Simulation summary

Formula	System	Theory	Remark	Energy cost of releasing the etch product from the surface into the gas phase [eV]
fluorinated m-HfO2(-111), F areal density 18.3 × 10¹⁴ cm⁻²	reaction Hf(SCH3)2* + 2 F* → Hf vacancy + HfF2(SCH3)2(g) at a top Hf atom (originally bonded to 6 F; already out on the surface, 6.3 Å from its lattice site), rebuilt surface, 1.31 nm² simulation cell	RPBE//r2SCAN+rVV10	not checked against measurements; includes a rearrangement of the surface; the surface has many rebuilt forms, and lower ones may exist; the surface is metastable, as it has a lower form	0.50